Computed values

When a neutral S atom on Si's site in Cl-covered Si(110) (1.25 nm² cell) is calculated with HSE06-D3(BJ)//r2SCAN+rVV10 (remark: r2SCAN+rVV10 missed its lab check; includes a rearrangement of the surface; includes the strain of a crowded layer; its electronic state is in doubt), the E_seg (layer 6 → layer 2), negative if favorable is -0.15 eV, the E(layer 4) − E(layer 6) is 0.00 eV and the segregation energy from the sixth atomic layer to the top atomic layer, with that site's Cl released to the gas as ½ Cl2 (negative if favourable) is -0.41 eV. We ran rev-vdW-DF2//r2SCAN+rVV10 on a neutral Te atom on Ge's site in Ge(110)-Cl surface (1.36 nm² cell) (remark: r2SCAN+rVV10 missed its lab check; includes the strain of a crowded layer; the dopant has lost some of that site's bonds) and found that its E_seg (layer 6 → layer 2), negative if favorable is -1.53 eV.